[HSE06] beta-Ga2O3, Cr on the Ga site (Cr_Ga), Ga_oct site, q = +1, 2 unpaired electrons (remark: its small supercell probably lowers the symmetry): distance between Cr and its nearest O neighbour = 1.85 angstrom, spring constant for stretching between chromium and the closest oxygen atom = 7.8 eV/Å², 2nd shortest Cr-O interatomic distance around Cr = 1.85 angstrom, Cr–O stretching force constant for the 2nd nearest O atom = 5.2 eV/Å², distance between Cr and its 3rd closest O neighbor = 1.89 angstrom, spring constant for stretching between chromium and the 3rd closest oxygen atom = 4.7 eV/Å²